DFT results

Crystal; System; Theory; Remark; Electron affinity [eV]
MoSSe; two-dimensional crystal; GGA-PBE; doubtful; 3.73
InS; two-dimensional crystal, under an in-plane biaxial strain of +3%; PBEsol+D3; -; 4.74
MoSe2; sheet, +0.5% uniaxial strain in its plane, at right angles to a shortest lattice vector; HSE; -; 3.68
CrMoO6; two-dimensional crystal; r²SCAN; doubtful; 6.95
PbO; two-dimensional crystal, +1.5% in-plane uniaxial strain perpendicular to the shortest lattice vector; HSE; -; 1.79
WCrO6; two-dimensional crystal; GGA-PBE; doubtful; 7.95
Bi2SeTe2; two-dimensional crystal; r²SCAN; doubtful; 4.68
Ge2MoCrTe6; two-dimensional crystal, +0.5% in-plane uniaxial strain perpendicular to the shortest lattice vector; rVV10; -; 4.93
ordered HfSe0.25S0.75Te; two-dimensional crystal, under an in-plane biaxial strain of +2%; GGA-PBE; -; 4.76
Sb2SeTe2; two-dimensional crystal, under an in-plane biaxial strain of +2%; WC; doubtful; 4.41
GeSb2Te4; two-dimensional crystal; GGA-PBEsol; doubtful; 4.68
WS2; two-dimensional crystal; HSE06@PBE; -; 3.39